Calculated properties

## non-crystalline InGaZnO4 formed by cooling at 3 kelvin per picosecond, Zn atom (bonded to 4 O at 1.86 to 2.05 Å), pristine, quenched model 7
r2SCAN with semicore states results
remark: such values missed their lab check; a learned potential made the glass
C_Q(⁶⁷Zn): -22.6 MHz